Simulation summary

* 4H-SiC(0001̄) with single-bilayer steps and hydrogen passivation everywhere but the reaction site, reaction SiCl3CH3(g) → SiCl2CH3* + Cl* (dissociative adsorption; SiCl2CH3 goes to the C atom and Cl to the Si atom) at an atom of a step's edge and a top atom bonded to it (bare Si and bare C), cell cross-section 2.62 nm² parallel to the surface: transition-state theory on rev-vdW-DF2//r2SCAN+rVV10 (remark: r2SCAN+rVV10 missed its lab check on barriers) log10 of the reaction rate per free site in s⁻¹ from the gas at 1 Torr and 1100 °C 1.7, log10 of the reaction rate per free site in s⁻¹ from the gas at 1 Torr and 1350 °C 1.6, log10 of the reaction rate per free site in s⁻¹ from the gas at 1 Torr and 1600 °C 1.6, log10(k/s⁻¹) from the adsorbed state at 1100 °C 11.0, log10(k/s⁻¹) from the adsorbed state at 1350 °C 11.1, log10(k/s⁻¹) from the adsorbed state at 1600 °C 11.2
* SiO₂(101) surface in the α-cristobalite phase with a silanol number of 4.9 OH/nm² (single silanols), etch step (*CH2)(*O)2SiF + HF(g) → (*CH2)(*O)SiF2 + *OH (HF breaking the Si-O back bond; CH2 in place of one of the site's O neighbours), computational cell spanning 1.63 nm² in the surface plane: transition-state theory on HSE06-D3(BJ)//r2SCAN+rVV10 with a CCSD(T) cluster correction (remark: r2SCAN+rVV10 missed its lab check on barriers) log10 of the reaction rate per free site in s⁻¹ from the gas phase at 1 Torr and 250 °C -8.7, log10 of the reaction rate per free site in s⁻¹ from the gas phase at 1 Torr and 600 °C -4.2, log10(k/s⁻¹) for barrier crossing from the adsorbed state at 25 °C -17.5, log10(k/s⁻¹) for barrier crossing from the adsorbed state at 250 °C -4.6, log10(k/s⁻¹) for barrier crossing from the adsorbed state at 600 °C 2.3
* clean Si₀.₅Ge₀.₅(001)-(2×1) at the in-plane lattice constant of Si (−2.0% strain), reaction SiH4(g) → SiH3* + H* (dissociative adsorption; SiH3 goes to the Si atom and H to the Ge atom) at the two atoms of one dimer (bare Si and bare Ge), cell cross-section 2.36 nm² parallel to the surface: transition-state theory on rev-vdW-DF2//r2SCAN+rVV10 (remark: r2SCAN+rVV10 missed its lab check on barriers; one random arrangement of the alloy) log10 of the reaction rate per free site in s⁻¹ from the gas at 1 Torr and 400 °C 0.4, log10 of the reaction rate per free site in s⁻¹ from the gas at 1 Torr and 600 °C 1.1, log10 of the reaction rate per free site in s⁻¹ from the gas at 1 Torr and 800 °C 1.5, log10 of the reaction rate per free site in s⁻¹ from the gas at 1 Torr and 1000 °C 1.9, log10(k/s⁻¹) from the adsorbed state at 400 °C 7.9, log10(k/s⁻¹) from the adsorbed state at 600 °C 8.8
* Si(110) surface with its remaining dangling bonds terminated by H, reaction SnCl2(g) → SnCl2* (addition to dangling bonds; the Sn atom bridges the two sites) at two bonded surface atoms (bare Si and bare Si), cell cross-section 1.25 nm² parallel to the surface: transition-state theory on HSE06-D3(BJ)//r2SCAN+rVV10 with a ωB97M-V cluster correction (remark: r2SCAN+rVV10 missed its lab check on barriers; a barrierless path may exist; a lower path may exist) log10 of the reaction rate per free site in s⁻¹ from the gas at 1 Torr and 1000 °C 4.0, log10(k/s⁻¹) from the adsorbed state at 400 °C 11.0, log10(k/s⁻¹) from the adsorbed state at 600 °C 11.3, log10(k/s⁻¹) from the adsorbed state at 800 °C 11.5, log10(k/s⁻¹) from the adsorbed state at 1000 °C 11.7
* fluorinated α-Al2O3(0001), with 15.3 F per nm², ligand transfer F* + AlCl(CH3)2 → Cl* + AlF(CH3)2, which hands Cl to a top Al atom (originally bonded to 3 O and 3 F; already with 1 Cl in place of as many F), 1.37 nm² cell: transition-state theory on rev-vdW-DF2//r2SCAN+rVV10 (remark: r2SCAN+rVV10 missed its lab check on barriers; a lower path may exist; a surface atom is also pulled from its site; the products lie above the transition state) log10 of the reaction rate per free site (s⁻¹) from the gas at 1 Torr and 150 °C -13.8, log10 of the reaction rate per free site (s⁻¹) from the gas at 1 Torr and 250 °C -11.2, log10 of the reaction rate per free site (s⁻¹) from the gas at 1 Torr and 350 °C -9.4, log10(k/s⁻¹) from the adsorbed state at 150 °C -5.0, log10(k/s⁻¹) from the adsorbed state at 250 °C -1.8, log10(k/s⁻¹) from the adsorbed state at 350 °C 0.4
* β-Si₃N₄(0001) surface with 6.0 NH₂ and 6.0 NH groups per nm², etch step (*N)2SiF2 + NH3(g) → (*N)SiF2(NH2) + *NH (NH3 breaking the Si-N back bond; once the site has reacted with 1 HF; the site also has a dative bond to *NH2), simulation cell with a 1.50 nm² cross-section parallel to the surface: transition-state theory on rev-vdW-DF2//r2SCAN+rVV10 (remark: r2SCAN+rVV10 missed its lab check on barriers) log10 of the reaction rate per free site (s⁻¹) from the gas at 1 Torr and 25 °C -17.0, log10 of the reaction rate per free site (s⁻¹) from the gas at 1 Torr and 250 °C -9.0, log10 of the reaction rate per free site (s⁻¹) from the gas at 1 Torr and 600 °C -4.7, log10(k/s⁻¹) from the adsorbed state at 25 °C -13.1, log10(k/s⁻¹) from the adsorbed state at 250 °C -2.7, log10(k/s⁻¹) from the adsorbed state at 600 °C 2.8
* Cl-covered Ge(001)-2×1, reaction SiCl2(g) + Cl* → SiCl3* (insertion in a surface bond) at a surface Ge atom, cell cross-section 2.56 nm² parallel to the surface: transition-state theory on r2SCAN+rVV10 (remark: not checked against measurements) log10 of the reaction rate per free site in s⁻¹ from the gas at 1 Torr and 300 °C 2.2, log10 of the reaction rate per free site in s⁻¹ from the gas at 1 Torr and 400 °C 2.1, log10 of the reaction rate per free site in s⁻¹ from the gas at 1 Torr and 500 °C 2.0, log10(k/s⁻¹) from the adsorbed state at 300 °C 11.0, log10(k/s⁻¹) from the adsorbed state at 400 °C 11.1, log10(k/s⁻¹) from the adsorbed state at 500 °C 11.2
* bare rutile TiO2(110), ligand transfer O* + SOCl2 → O-SOCl* + Cl*, which hands Cl to a top Ti atom (originally bonded to 5 O), 1.15 nm² cell: transition-state theory on ωB97M-V//r2SCAN+rVV10 (remark: not checked against measurements; sensitive to the slab's thickness) log10 of the reaction rate per free site (s⁻¹) from the gas at 1 Torr and 350 °C 4.3, log10(k/s⁻¹) from the adsorbed state at 150 °C 6.4, log10(k/s⁻¹) from the adsorbed state at 250 °C 7.5, log10(k/s⁻¹) from the adsorbed state at 350 °C 8.2
* In₀.₅Ga₀.₅P(001)-2×2:H, reaction AsH3(g) + H* → AsH2* + H2(g) (exchange with a surface group; the molecule's H atom bonds to the surface group's H atom, and the rest of the molecule stays on the surface) at a surface P atom, one hydrogen atom per dimer, 1.28 nm² surface cell: transition-state theory on ωB97M-V//r2SCAN+rVV10 (remark: not checked against measurements; one random arrangement of the alloy) log10 of the reaction rate per free site in s⁻¹ from the gas at 1 Torr and 400 °C -9.8, log10 of the reaction rate per free site in s⁻¹ from the gas at 1 Torr and 550 °C -7.5, log10 of the reaction rate per free site in s⁻¹ from the gas at 1 Torr and 700 °C -5.9, log10(k/s⁻¹) from the adsorbed state at 400 °C -2.9, log10(k/s⁻¹) from the adsorbed state at 550 °C -0.2, log10(k/s⁻¹) from the adsorbed state at 700 °C 1.6
* fluorinated β-Ga₂O₃(010) with 11.6×10¹⁴ F/cm², ligand transfer F* + SiCl4 → Cl* + SiFCl3, which hands Cl to a top Ga atom (originally bonded to 3 F and 2 O), simulation cell with a 1.37 nm² cross-section parallel to the surface: transition-state theory on RPBE//r2SCAN+rVV10 (remark: r2SCAN+rVV10 missed its lab check on barriers; the surface is metastable, as it has a lower form) log10 of the reaction rate per free site (s⁻¹) from the gas at 1 Torr and 150 °C -13.2, log10 of the reaction rate per free site (s⁻¹) from the gas at 1 Torr and 250 °C -10.6, log10 of the reaction rate per free site (s⁻¹) from the gas at 1 Torr and 350 °C -8.8
* hydroxylated monoclinic HfO2(-111), with 2.3 terminal OH and 2.3 bridging OH per nm², reaction Mo(CO)6 → Mo(CO)5* + CO (neutral ligand's displacement), 1.31 nm² cell: transition-state theory on rev-vdW-DF2//r2SCAN+rVV10 (remark: not checked against measurements; the barrier may be largely the molecule's release from another site) log10 of the reaction rate per free site in s⁻¹ from the gas at 1 Torr and 100 °C -7.7, log10 of the reaction rate per free site in s⁻¹ from the gas at 1 Torr and 200 °C -6.0, log10 of the reaction rate per free site in s⁻¹ from the gas at 1 Torr and 300 °C -4.9, log10 of the reaction rate per free site in s⁻¹ from the gas at 1 Torr and 400 °C -4.1
* AlN(101̄0) with each topmost Al capped by one NH₂ and each topmost N by one H, etch step *Al + *NH2 + HF(g) → *Al-F + NH3(g) (HF turning NH2 into NH3), computational cell spanning 0.93 nm² in the surface plane: transition-state theory on RPBE//r2SCAN+rVV10 (remark: not checked against measurements; a higher saddle may lie on the way; the saddle covers only a later part of the step) log10 of the reaction rate per free site in s⁻¹ from the gas phase at 1 Torr and 250 °C 1.5, log10 of the reaction rate per free site in s⁻¹ from the gas phase at 1 Torr and 600 °C 1.7, base-10 logarithm of the rate constant k (s⁻¹) for crossing the activation barrier from the initial state of the reaction path at 25 °C 1.5, base-10 logarithm of the rate constant k (s⁻¹) for crossing the activation barrier from the initial state of the reaction path at 250 °C 6.3, base-10 logarithm of the rate constant k (s⁻¹) for crossing the activation barrier from the initial state of the reaction path at 600 °C 8.9